Calculated properties

Compound & Space group & Case & Theory & Remark & Result & measured \\
\hline
tetragonal HfNbMn₂(1 1 0) surface & P4/mmm, #123 & film 6.5 angstroms in thickness & HSE06 & - & theoretical E_gap 0.00 eV & - \\
tetragonal HfNbTi₃C₅(1 1 0) surface & I4mm, #107 & film 4.4 angstroms in thickness & HSE12s & - & density of electronic states g(E) within roughly 0.2 eV on either side of the Fermi level 0.196 states/eV per atom & - \\
Pb5Se2Te3 & I4/mmm & (100) surface, 4.5 Å film & r2SCAN & - & mean nearest-neighbor separation 2.953 angstrom; slab thickness between the outermost nuclei 2.977 angstrom; min. internuclear distance 2.853 angstrom & - \\
tetragonal VWRu & P4/nmm, #129 & - & PET-OMat-S (machine-learned potential) & - & Voigt–Reuss–Hill shear modulus 93.38 GPa; E_Hill 248.0 GPa; elastic stiffness constant C11 363.9 GPa; elastic stiffness constant C12 178.1 GPa; elastic stiffness constant C13 179.4 GPa; elastic stiffness constant C33 356.9 GPa & - \\
monoclinic SnCl₂ & C2/m, #12 & neutral Cl monovacancy (V_Cl) (site 2 of 3), 27 atoms per supercell & LDA & - & net μ_spin per cell 1 μB; highest spin moment of any atom 0.673 μB & - \\
monoclinic Ti₃Nb₃C₂N₄ & Pm, #6 & neutral C monovacancy (V_C) (next to 4 Nb and 2 Ti), 24 atoms per supercell & BLYP & - & density of electronic states g(E) within roughly 0.4 eV on either side of the Fermi level 0.412 states/eV per atom & - \\
tetragonal La₃GaO & P4/mmm, #123 & neutral Ga monovacancy (V_Ga), 25 atoms per supercell & r2SCAN & - & density of electronic states g(E) within roughly 0.4 eV on either side of the Fermi level 0.860 states/eV per atom & - \\
zinc-blende AlP & F-43m & - & PBEsol & - & static relative permittivity 10.5 & static permittivity 9.8 (300 K) \\
orthorhombic AuHS & Aem2, #39 & neutral S antisite on the Au site (S_Au), 48 atoms per supercell & LDA & doubtful & net μ_spin per cell 0.033 μB; highest spin moment of any atom 0.008 μB & - \\
Sc4Ru3Pd & P4/mmm & neutral Ru vacancy (site 1 of 3), 32-atom cell & r2SCAN & - & density of electronic states g(E) within roughly 0.4 eV on either side of the Fermi level 0.543 states/eV per atom & - \\
tetragonal Fe₂IrAl₃ & P4/mmm, #123 & - & r2SCAN & without LO-TO splitting & highest phonon wavenumber at q = 0 (without LO–TO splitting) 405 cm^-1 & - \\
Ti2MoAl & - & (110) film, about 14 Å thick & LDA+SOC & - & electron work function 4.75 eV & - \\